## hydrogen ion (proton) bound to O at the 180° ferroelectric domain wall on (010) in polar orthorhombic (Pca2₁) Hf0.5Zr0.5O2, with the tetragonal pattern reversed and the polar layers in register, which is locally Pbca, cations ordered in planes that alternate along c, charge +1, defect at (0.25, 0.75, 0.25) of the non-polar parent's cell, 3-fold O site, one defect per 53 Å² of wall
PBEsol on r2SCAN+rVV10 geometries results
remark: not checked against measurements; uncorrected for its images' field, which can attract the wall
binding energy of the defect to the domain wall, positive for attraction: 0.017 eV
absolute domain-to-domain energy difference of the defect: 0.000 eV

## aqueous-phase attack of the OH⁻ ion that cleaves the Si–N bond of Si(NH2)2(OH)-NHSiH3 (a cluster representing silicon nitride), no further explicit waters, etchant at 1 mol/L, associative path
DLPNO-CCSD(T)/CBS//B3LYP-D4 plus ωB97M-V/SMD solvation results
remark: this method missed its lab check; with so few waters the separated reactants lie too high, so the etchant seems too reactive; ωB97M-V's Si-N barriers are far below those from measured etch rates
Gibbs free energy barrier at 25 °C (largest rise from the reactants or any preceding minimum): 72.5 kJ mol⁻¹
log10 of the pseudo-first-order Eyring rate constant per bond in s⁻¹ at 25 °C and 1 mol/L etchant: 0.1

## fluorine-terminated rutile SnO2(110) at 9.3 F nm⁻², reaction Sn(hfac)* + 3 F* → Sn vacancy + SnF3(hfac)(g) at a top Sn atom (originally bonded to 5 O and 1 F), 1.29 nm² supercell
HSE06-D3(BJ)//r2SCAN+rVV10 results
remark: not checked against measurements; sensitive to the slab's thickness
etch product desorption energy: 5.18 eV

## 3C-SiC in No. 216, Au replacing Si (Au(Si))
r²SCAN results
remark: this charge state isn't settled
net atomic charge of Au from Bader analysis, defect charge state +2: 0.39 e

## V5SiB2 in No. 140, r2SCAN-optimized geometry
LAK + Boltzmann transport with a constant mean free path results
remark: not checked against measurements
orbital magnetoresistance with the field perpendicular to the current (three-axis average, field × mean free path = 100 T nm): 2.0 %
orbital magnetoresistance with the field perpendicular to the current (three-axis average, field × mean free path = 1000 T nm): 53 %
orbital magnetoresistance with field parallel to current (average of three axes, B times mean free path = 100 T nm): 0.67 %
orbital magnetoresistance with field parallel to current (average of three axes, B times mean free path = 1000 T nm): 11 %

## an O vacancy in amorphous In-Ga-Zn oxide (In:Ga:Zn = 1:1:4), mean over 3 sites with 1 In + 3 Zn around the O site, Fermi level at the conduction band minimum, against ½O2
HSE06 results
remark: a learned potential made the glass; not checked against measurements; some of its traps are shallow in r2SCAN, and may ionise in a larger cell
defect formation energy E^f[X^q] for q = 0: 3.35 eV

## gaseous Si2Cl6, name: hexachlorodisilane (HCDS)
CCSD(T)//ωB97X-D3(BJ) results
vertical ionization potential: 10.75 eV
AIE: 9.87 eV

## CsCl-type NiAl, (110) single crystal, transport along [001], fully diffuse surface scattering (p = 0)
r2SCAN + a Boltzmann size-effect model results
remark: not checked against measurements; its bulk resistivity comes from a calculation that missed its lab check
square-wire resistivity at 295 K and 5 nm linewidth: 19.8 μΩ cm
square-wire resistivity at 295 K and 10 nm linewidth: 13.4 μΩ cm
square-wire resistivity at 295 K and 20 nm linewidth: 9.69 μΩ cm

## Sc/W co-substituted Pca2₁ HfO2 (Sc on 6.25% of cation sites, W on 3.12% of cation sites), at zero stress, single quasirandom Hf29Sc2WO64 supercell without domain walls, tensor axes: 1 long axis, 3 along P (P = 0 in fluorite)
r2SCAN+rVV10 results
remark: not checked against measurements
piezoelectric charge constant d33: -2.1 pm/V
piezoelectric charge constant d31: -3.4 pm/V
piezoelectric charge constant d32: -1.9 pm/V
piezoelectric charge constant d15: -2.9 pm/V
piezoelectric charge constant d24: 6.6 pm/V
d33,f of a substrate-clamped film along the c axis: -3.63 pm/V

## amorphous SiO2 slab terminated with OH at an areal density of 4.1 nm⁻², etch step (*O)2SiF2 + CH3F(g) → (*O)SiF3 + *OCH3 (CH3F breaking the Si-O back bond; once the site has reacted with 1 HF), reacting Si: initial d(Si-F) = 1.57, 1.58 Å, d(Si-O) = 1.60, 1.61 Å, 1.61 Å bond broken, 1.45 nm² supercell
r2SCAN+rVV10 results
remark: one patch of a glass that a learned potential made; one site of one small amorphous model; the surface is metastable, as it has a lower form; charges from the smooth valence density
net atomic charge of the reacting Si in the TS from Bader analysis: 3.29 e
net atomic charge of the reacting O in the TS from Bader analysis: -1.51 e
net atomic charge of the reacting C in the TS from Bader analysis: 0.06 e
net atomic charge of the reacting F in the TS from Bader analysis: -0.77 e

## Ru2Al3 in I4/mmm, Co on Ru's site
PBEsol results
remark: not checked against measurements
formation energy relative to the most stable Co site in the extreme Ru-rich limit, where a native defect has zero formation energy: 0.79 eV
formation energy relative to the most stable Co site in the extreme Al-rich limit, where a native defect has zero formation energy: 0.00 eV
formation energy above that of the most favorable Co site, for chemical potentials at the middle of their allowed range: 0.00 eV

## the reaction MoO2Br2* → MoOBr2* + O* on Mo(110) precovered with 10.7 Si per nm², 1.12 nm² cell
harmonic transition-state theory on rev-vdW-DF2 results
remark: this method missed its lab check on clean surfaces' barriers; the barrier may be far too high, as the path may not begin at the reactant's lowest pose; only an estimate, as no saddle converged; may be too fast, as any rise to the separated fragments isn't counted
log10 of the reactive sticking coefficient at 300 °C: 0.0